Calculated properties

At the HSE06 on r2SCAN geometries level, an O atom (bonded to 3 Ga; 3.67 Å from the defect) at an O vacancy holding one H (charge -1; as H on metal; the missing O was bonded to 1 In, 2 Ga and 1 Zn; nearest metals Ga at 1.8 Å, Ga at 2.1 Å, In at 2.3 Å, Zn at 2.4 Å and In at 3.7 Å) in non-crystalline InGaZnO$_{4}$ (remark: such values missed their lab check; a learned potential made the glass; metals trap two of the electrons, and in HSE06 such forms are almost never as stable as charge +1) shows a ¹⁷O QCC (C_Q) of 5.23 MHz.

At the r2SCAN level, an O atom (bonded to 4 In; 3.69 Å from the defect) at an O vacancy (charge 0; the missing O was bonded to 4 In; nearest metals In at 1.9 Å, In at 2.2 Å, In at 2.6 Å, In at 2.7 Å and Zn at 3.2 Å) in amorphous 2:1:1 indium-gallium-zinc oxide (remark: such values missed their lab check; a learned potential made the glass) shows a ¹⁷O QCC (C_Q) of -1.33 MHz and an electric field gradient asymmetry parameter of 0.47.